Within PBE, LaYAl2O6 in Pm is found to have a density of 4.958 g/cc, a ⟨dNN⟩ of 1.962 Å, an a of 5.936 Å, a lattice constant b of 3.321 Å, a unit-cell edge length c of 6.470 Å and a conventional unit cell angle β of 97.23 °.
Within LDA, MoV4C5 in R-3m (under an applied pressure of 8 GPa) is found to have a DOS within ~0.2 eV of EF of 0.556 states/eV per atom.
iodine pentoxide in P21/c (+3% (010) biaxial strain) was studied in vdW-DF-C09, where its electron effective mass equals 0.84 m0.
hafnium silicate in P-3m1 (under an applied pressure of 1 GPa) was studied in PBE, where its a equals 5.526 Å, its unit-cell edge length c equals 10.18 Å, its density equals 3.339 g/cc, its ⟨dNN⟩ equals 1.744 Å, its minimum first-shell coordination distance d_min of Si equals 1.622 Å and its maximum first-shell bond length around silicon equals 1.666 Å. Measurements on HfSiO4 (hafnon, zircon type, I41/amd) at ambient pressure find a density of 7 g/cm³.